Computed values

SrCuScS3 [Cmcm, no. 63], (132) surface by DFT (r2SCAN) => specific surface energy 0.70 J/m^2
ThMn2Co3 [P6/mmm, no. 191], (20-21) surface by DFT (r2SCAN) => specific surface energy 1.81 J/m^2
SmPtSi [I41md, no. 109], (112) surface by DFT (r2SCAN) => specific surface energy 1.27 J/m^2
KLaTe2 [R-3m, no. 166], (0001) surface by DFT (r2SCAN) => specific surface energy 0.37 J/m^2